Computed values

tetragonal zircon bismuth vanadium tetraoxide (I41/amd); r2SCAN; E_form -2.12 eV atom⁻¹
Mn5(TeO3)4Cl2 (P21/c); r2SCAN+U+rVV10; E_form -1.60 eV atom⁻¹
CuAl(Te1−xSex)2 (x = 0.896) (I-42d), random substitutional alloy; r2SCAN+rVV10; E_form -0.69 eV atom⁻¹
(ScxAl1−x)2Te3 (x = 0.9375) (Fddd), random substitutional alloy; r2SCAN+rVV10; E_form -1.37 eV atom⁻¹
BaCaNiZn (R3m); r2SCAN+rVV10; E_form -0.11 eV atom⁻¹
RbInGe2Br8 (P-1); r2SCAN+rVV10; E_form -0.90 eV atom⁻¹
titanium(IV) carbonate (P21/c); r2SCAN; E_form -1.97 eV atom⁻¹
La0.5Lu1.5O3 (Ia-3), random alloy; r2SCAN; E_form -3.78 eV atom⁻¹
V8GaC4 (C2/m); r2SCAN; E_form -0.54 eV atom⁻¹
Nb3VO8 (Cm); r2SCAN; E_form -2.77 eV atom⁻¹
silver aluminium oxide (P63/mmc); r2SCAN; E_form -2.18 eV atom⁻¹
TixHf1−xTe2 (x = 0.238) (P-3m1), random substitutional alloy; r2SCAN+rVV10; E_form -0.94 eV atom⁻¹